Compound & Symmetry & Case & Theory & Remark & Result \\
\hline
Ga₁₄O₂₀S & P1̄, triclinic & - & DFT-HSE06 & - & calculated SOC-corrected band gap 3.46 eV; density ρ 5.80 g/cm3; E_hull (compound itself excluded from the hull) 31 meV atom⁻¹ \\
Tl₂GeS₂ & P3̄m1, trigonal & - & vdW-DF3-opt2 & - & E_f -0.33 eV/atom \\
Al₂VTaB₈ & Pmma, orthorhombic & H in an interstitial position (Hᵢ) & DFT-r2SCAN & in a cell of 24 atoms & binding energy of an extra hydrogen atom to the host lattice -1.98 eV; change in cell volume induced by one extra hydrogen atom 2.9 Å^3 \\
CdSrLiAsS & P3̄m1, trigonal & - & r²SCAN+rVV10 & - & density ρ 4.51 g/cm3; E_hull (compound itself excluded from the hull) 32 meV atom⁻¹; cohesive energy of the solid 3.52 eV/atom \\
Pt₂Ca₅Ge₂ & Cmce, orthorhombic & - & DFT-HSE06 & - & calculated VBM–CBM gap 0.00 eV \\
Pd₂SeO₆Te (1 0 1) & Pm, monoclinic & - & r²SCAN+rVV10 & may be polar & surface formation energy 0.77 J/m² \\
CsPd14AgBS2 & P3 & - & DFT-r2SCAN & - & E_f -0.22 eV/atom \\
RuAcGe & P4/nmm, tetragonal & - & DFT-r2SCAN & - & density ρ 9.22 g/cm3; cohesive energy of the solid 5.22 eV/atom; total DOS at the Fermi energy 0.723 per eV per atom \\
Co₆GeSi (1 0 0) & Pmmn, orthorhombic & - & DFT-r2SCAN & - & surface formation energy 1.83 J/m² \\
Sr2Nb4O7 & I4/mmm & - & DFT-r2SCAN & - & E_f -2.69 eV/atom \\
NiTbP (101̄2) & P6₃/mmc, hexagonal & no spin & DFT-r2SCAN & - & electron work function 3.53 eV \\
WIn₂O₄ & Fd3̄m, cubic & - & DFT-r2SCAN & - & density ρ 6.10 g/cm3; E_hull (compound itself excluded from the hull) 178 meV atom⁻¹; cohesive energy of the solid 5.06 eV/atom \\
Mg2ZnO3 & Immm & - & DFT-r2SCAN & - & minimum eigenvalue of the hole effective-mass tensor 0.87 m_0; hole effective mass in the heaviest direction 9.11 m_0; magnitude of the exchange splitting of the valence band edge 0.00 eV; energy separation to the next band at the valence band maximum 0.67 eV \\
SnMg₃₀Te₃₂ (1 1 0) & P4̄3m, cubic & - & r²SCAN+rVV10 & - & surface formation energy 0.48 J/m² \\
Ni₂GeSi & P2₁/m, monoclinic & - & DFT-r2SCAN & - & modulus of elasticity in shear 80 GPa; modulus of elasticity 206 GPa \\
Re₂WRuNi₂O₁₁F & Amm2, orthorhombic & - & DFT-r2SCAN & - & calculated VBM–CBM gap 0.00 eV \\